Calculated properties

Formula & Space group & System & Functional & Remark & Result & experiment \\
\hline
MoSi2 & I4/mmm & (102) surface, outer planes as cut: Mo/Si/Si/Mo at depths of 0.0/0.4/0.8/1.2 Å, axes: 3.2 × 3.2 × 7.9 Å & RPBE//rev-vdW-DF2 & not checked against measurements & work function 3.9 eV & MoSi2 (I4/mmm): work function 4.73 eV \\
Si(100)-(2×1):F with one F on each dimer atom & - & etch step (*Si)GeF3 + F(g) → *Si• + GeF4(g) (F• breaking the last Ge-Si back bond, from the Ge side; once the site has reacted with 2 F2; Ge in place of the reacting Si atom), in-plane supercell area: 1.18 nm2 & HSE06-D3(BJ)//r2SCAN+rVV10 with a CCSD(T) cluster correction & not checked against measurements & reaction energy (from the separated reactants to the separated products) -2.90 eV & - \\
ZrTi2Ga4 & I4/mmm & relaxed using the r2SCAN functional & PBEsol + Boltzmann transport with a constant mean free path & not checked against measurements & transverse orbital magnetoresistance Δρ/ρ (averaged over three axes, with field times mean free path at 100 T nm) 1.1 %; transverse orbital magnetoresistance Δρ/ρ (averaged over three axes, with field times mean free path at 1000 T nm) 36 %; longitudinal orbital magnetoresistance Δρ/ρ (averaged over three axes, with field times mean free path at 100 T nm) 0.54 %; longitudinal orbital magnetoresistance Δρ/ρ (averaged over three axes, with field times mean free path at 1000 T nm) 12 % & - \\
Σ43 (556)[1-10] symmetric tilt grain boundary in bcc Ta & - & - & RPBE & not checked against measurements; a lower structure may exist; may depend on the cell's size & work of separation 3.94 J/m² & - \\
erbium-doped AlN, hexagonal BN-like polymorph with planarity enforced, 50% cation-site doping & - & zero stress, one Al24Er24N48 special quasirandom structure (SQS) & r2SCAN meta-GGA & not checked against measurements & lattice constant a 3.625 Å; lattice constant c 4.667 Å & - \\
the gas-phase reaction WF6 + Si(NH2)4 → W(NH2)F5 + SiF(NH2)3 & - & second reactant: a molecular model of an amino group; surface modeled: silicon nitride & ωB97X-D3(BJ) & - & W-N distance (new bond in the first product) 1.93 Å; W-N Mayer bond order (new bond in the first product) 1.35; Hirshfeld charge on the W in the first product 0.92 e; Si-F distance (new bond in the second product) 1.61 Å; Si-F Mayer bond order (new bond in the second product) 1.09; Hirshfeld charge on the Si in the second product 0.50 e & - \\
NiAl(110) at a terrace Br density of 1.1 per nm² & - & etch step *AlBr + *Br → AlBr2(g) (the Al is an adatom, and takes Br from the terrace), in-plane supercell area: 0.92 nm2 & r2SCAN+rVV10 & - & Bader charge of the reacting Al atom at the transition state 1.78 e; Bader charge of the reacting Br atom at the transition state -0.69 e & - \\
sinoite (disilicon dinitride oxide) & - & complex formed by a hydrogen interstitial and a hydrogen interstitial, Cs-symmetric defect, net charge 0 & PBEsol at r2SCAN's lattice & - & bond length H-H (at the defect) 0.756 Å & - \\
O interstitial in an amorphous Ga-Zn mixed oxide (Ga:Zn = 2:1 by moles of metal) & - & site where it relaxes to a peroxide ion in the 0 charge state, one O coordinated to Ga at 2.04 and 2.21 Å, the other to Zn at 1.94 Å and Ga at 2.03 Å, Fermi level at the CBM, relative to ½O2 & HISS & a learned potential made the glass; not checked against measurements, and a related check on crystals missed; one site in one model & formation energy (charge 0) 1.32 eV; formation energy (charge -2) -3.00 eV & - \\
W (110), bare & - & reaction [C3H9O3Si]* + HfCp(NMe2)3 → NMe2* + [C3H9O3Si]Hf(C5H5)(NMe2)2* (HfCp(NMe2)3 = (cyclopentadienyl)tris(dimethylamido)hafnium) at a full inhibitor layer of trimethoxy(phenyl)silane (bound by SiPh(OMe)3 → SiC9H13O3* + ½ H2; 1.3 per nm²), 1.48 nm² periodic slab model & r2SCAN+rVV10 & - & reacting Hf-O distance at the transition state 2.30 Å; reacting Hf-N distance at the transition state 2.44 Å; reacting N-W distance at the transition state 2.81 Å & - \\
gaseous PH2(NEtMe) & - & - & PBE0-D3(BJ) & - & dipole moment 1.48 D; HOMO energy -6.51 eV; calculated HOMO-LUMO gap 6.24 eV; zero-point energy 338.1 kJ/mol; standard entropy at 298 K 350 J/(mol K); harmonic wavenumber of the strongest infrared band 2272 cm-1 & - \\
HfCl4/m-HfO2(-111) adsorption system, fluorinated surface with 18.3 fluorine atoms/nm² & - & molecularly adsorbed at 0.76 per nm² & RPBE-D3//r2SCAN+rVV10 & not checked against measurements; partly dissociated, with a bond stretched by over 18%; the surface is metastable, as it has a lower form; a bond of the surface opens & adsorption energy (negative if bound) -0.26 eV & - \\
initially bare cubic TaN(100), after replacing 2.6 N per nm² by O & - & removal of one surface atom as TaO(g), 0.77 nm² cell & RPBE//r2SCAN+rVV10 & not checked against measurements; a rebuilt layer, which a real surface needn't reach; an upper bound; r2SCAN+rVV10's magnetism here may be an artefact; the starting surface has a lower form & removal energy (at the easiest site found, with any ligands taken from the surface) 5.57 eV & - \\
amorphous In-Ga-Zn-O (In:Ga:Zn = 1:1:2) & - & O atom (bonded to 1 In, 1 Ga and 2 Zn at 1.96 to 2.28 Å), defect-free quenched configuration #6 & HSE06 on r2SCAN geometries & such values missed their lab check; a learned potential made the glass & quadrupole coupling C_Q of ¹⁷O -2.75 MHz & - \\
aqueous conversion of [Cd(C6H5O7)(H2O)5]⁻ (pentagonal bipyramidal, singlet, ligand bound by 1 alcohol OH and 1 carboxyl O, protonated at coordinated alcohol O) to [Cd(C6H5O7)(H2O)3]⁻ (octahedral, singlet, ligand bound by 1 alcohol OH and 2 carboxyl O, protonated at coordinated alcohol O) & - & balanced by liquid water; ligand, in any protonation state: citrate & ωB97M-V/SMD//B3LYP-D4 with 12 explicit outer waters and a learned potential's vibrations & not checked against measurements; unsure by about 10 kJ/mol & standard Gibbs energy change at 25 °C 3.0 kJ/mol & - \\
H-covered AlN(000-1) surface & - & reaction Ga(CH3)3(g) + H* → Ga(CH3)2* + CH4(g) (exchange with a surface group; the molecule's C atom bonds to the surface group's H atom, and the rest of the molecule stays on the surface) at a surface N atom, H on 3 of every 4 surface atoms, 1.00 nm² slab cell & HSE06-D3(BJ)//r2SCAN+rVV10 & not checked against measurements; includes a rearrangement after desorption & desorption energy of the gaseous product -0.09 eV & - \\